MgNiFe4O8 (No. 160)
functional: GGA-PBEsol
remark: not the ground state; doubtful: the cell isn't fully relaxed
density of states within about 0.4 eV of the Fermi level: 0.802 states/eV per atom
spin polarisation near the Fermi level: -55.57 %
largest spin moment on one atom: 3.371 μB

Ti2SiGe (Pmmm)
functional: GGA-PBEsol
lattice constant a: 3.628 Å
lattice constant b: 3.768 Å
lattice constant c: 4.345 Å
density: 5.492 g/cm³
mean distance to the nearest neighbour: 2.615 Å

Ag2PdSn (No. 6), -0.8% uniaxial strain along [100]
functional: GGA-PBE
volume: 18.3 Å³/atom

NaAgB2H8 (No. 156)
functional: PET-OMAD-S (machine-learned potential)
volume: 11.2 Å³/atom

CuH4CoO4 (No. 2), +1.6% uniaxial strain along [100]
functional: rVV10
net magnetic moment: 0.40 μB/atom

LaYO3 (lanthanum yttrium oxide) (No. 164), +0.5% biaxial strain in the (10-10) plane
functional: r²SCAN
energy relative to the unstrained cell: 0.231 meV/atom
mean in-plane stress, positive in tension: 0.492 GPa

Li6CoCl8 (No. 225), -0.8% biaxial strain in the (111) plane
functional: GGA-PBEsol
remark: doubtful: the average over energy may be far from the value at the Fermi level itself, and can even change the other way
density of states within about 0.4 eV of the Fermi level: 0.261 states/eV per atom
spin polarisation near the Fermi level: -94.94 %

Pd4Au3Ag2In3 (No. 164), at 6 GPa
functional: r²SCAN
theoretical band gap: 0.00 eV

Sc2AlN3 (No. 164), at 3 GPa
functional: GGA-PBE
lowest optical phonon at the zone centre (negative if imaginary): 182.3 cm⁻¹

SbI2 (No. 139)
functional: PBE+D3(BJ)
density of states within about 0.2 eV of the Fermi level: 0.529 states/eV per atom
mean Fermi velocity: 5.514 10⁵ m/s
Drude plasma energy (mean over directions): 3.797 eV
Drude plasma energy (in the basal plane): 4.407 eV
Drude plasma energy (along c): 2.103 eV
resistivity times mean free path, ρλ (mean over directions): 20.24 10⁻¹⁶ Ω m²

MgNiO2 (No. 12)
functional: HSEsol
remark: not the ground state
theoretical band gap: 4.67 eV

ZrMo3N4 (No. 10)
functional: r²SCAN
mean distance from the Zr site to its 6 nearest neighbours: 2.254 Å